DFT results

With r2SCAN+rVV10, we obtain for a top Ti atom (originally bonded to 5 O) carrying 4 tfac (the surface has 4 H on its O atoms; tfac = trifluoroacetylacetonate) on bare (110) surface of rutile TiO$_{2}$ (lateral cell area of 1.15 nm²) (remark: crowded by its periodic images; sensitive to the slab's thickness) a Bader charge of the Ti atom of 2.37 e, a total Bader charge of the ligands of -2.61 e, an outward displacement of the Ti atom of 3.38 Å, a length of the Ti atom's shortest bond to the surface of 1.80 Å and a number of the Ti atom's remaining bonds to the surface of 1.